Calculated properties

We ran LAK on Ba₂TlCsBr₆ (R3) and found that its computed band gap is 4.7 eV.